We ran PBEsol on HSE06 geometries on Zn on Al's site (charge -1; 0.2 Å into the amorphous InGaZn4O7 from the interface; nearest its centre are Zn at 0.0 Å, O at 1.9 Å and O at 1.9 Å) in a stack of amorphous Al2O3 on amorphous InGaZn4O7 (remark: atoms' shifts narrowly missed their lab check; one small model of the interface) and found that its defect-induced Ga 2p BE shift in the initial-state approximation (one atom, 3.4 Å from the defect center) is -0.20 eV, its defect-induced O 1s BE shift in the initial-state approximation (one atom, 3.4 Å from the defect center) is -0.14 eV, its defect-induced Zn 2p BE shift in the initial-state approximation (one atom, 3.4 Å from the defect center) is -0.25 eV and its defect-induced O 1s BE shift in the initial-state approximation (one atom, 3.5 Å from the defect center) is -0.19 eV.
When an O vacancy with added H and F (charge +2; 2.9 Å into the amorphous InGaZnO4 from the interface; nearest its centre are Zn at 0.9 Å, F at 1.5 Å and O at 1.7 Å) in a stack of amorphous SiO2 film on amorphous InGaZnO4 is calculated with PBEsol on HSE06 geometries (remark: atoms' shifts narrowly missed their lab check; one small model of the interface; includes a wider rearrangement of the stack), the defect-induced Ga 2p BE shift in the initial-state approximation (one atom, 5.4 Å from the defect center) is 0.64 eV.